formula & symmetry & case & functional & remark & result \\
\hline
tetragonal CaLuRh$_2$ intermetallic & P4/mmm & - & r²SCAN & - & ab-plane electron-phonon resistivity at 300 K 3.173 μΩ-cm; phonon resistivity ρ$_{ph}$ parallel to c at T = 300 K 3.311 μΩ-cm; λ$_e$-ph 0.089; mean free path of electrons at 300 K 43.57 nm \\
hexagonal niobium palladium germanide (NbPdGe) & P6$_3$mc & at the lattice parameters of HfPdGe & HSE06 & - & calculated bandgap energy 0.00 eV \\
La4Al2O & I4/mmm & - & HSE03 & - & density of states N(E) averaged over approximately E$_F$ ± 0.2 eV 0.609 states/eV per atom \\
Y6Si3TeS2 & C2/m & - & rSCAN & doubtful: it includes the strain energy of another functional's geometry & mixing energy relative to Y$_2$SiTe and Y$_2$SiS in the P4/mmm structure 9.361 meV per atom \\
B27 titanium monosilicide & - & under biaxial strain of +1.6% in the (100) plane & vdW-DF2 & - & density of states N(E) averaged over approximately E$_F$ ± 0.2 eV 0.362 states/eV per atom; strain-induced change in total energy 5.824 meV per atom; average in-plane stress (tensile positive) 3.660 GPa \\
monoclinic beryllium cadmium selenide (BeCdSe$_2$) & Cm & 1.5 GPa & mTASK & - & calculated min. direct gap 3.274 eV \\
kesterite Cu$_2$NiGeS$_4$ & - & - & PET-OMat-S (machine-learned potential) & without LO-TO splitting & top zone-centre optical mode 332 cm-1 \\
rhombohedral vanadium lead oxide (VPbO$_2$) & R-3m & uniaxially strained by +3% along [1-100] & LDA & - & calculated bandgap energy 0.00 eV \\
K2NaSc3Se6 & Cm & - & r²SCAN & - & average bond length from K to its 6 closest atoms 3.217 Å; average bond length from Na to its 6 closest atoms 3.180 Å \\
orthorhombic Ag$_2$HgGeS$_2$Se$_2$ & Fmm2 & - & GGA-PBEsol & - & bulk modulus B$_0$ 60 GPa \\
rhombohedral Ba$_2$NI & R-3m & - & GLLB-SC & - & direction-averaged hole mass m$_h$ (harmonic mean) 1.855 m_0 \\
CaZr2Ag2 & I4/mmm & - & GGA-PBEsol & - & lowest zone-center optical phonon frequency (negative if imaginary) -55.84 cm-1 \\
tetragonal strontium copper zinc oxide (Sr$_2$CuZnO$_4$) & P4/mmm & - & SevenNet-l3i5 (machine-learned potential) & - & mean atomic volume 16.4 A^3/atom \\
orthorhombic strontium zirconium oxide & Pnma & biaxially strained by +2% in the (001) plane, cell otherwise fixed & r²SCAN & without LO-TO splitting & top zone-centre optical mode 751 cm-1 \\
trigonal Mg$_2$Al$_2$S$_3$Te$_2$ & P-3m1 & 4.5 GPa & HSE06+D3 & - & ΔV/V$_0$ -9.284 % \\
tetragonal ordered In$_{0.25}$Ga$_{0.25}$Al$_{0.5}$Sb & P-4m2 & - & PBEsol+D3 & - & calculated bandgap energy 0.39 eV \\